Calculated properties

Be11Co4Si3 [P3m1]
functional: r²SCAN
crystal density: 4.53 g/cm^3
energy above the lowest-energy combination of other phases: 43 meV atom⁻¹
crystal binding energy relative to isolated atoms: 4.33 eV atom⁻¹
density of states at the Fermi energy: 0.32 per eV per atom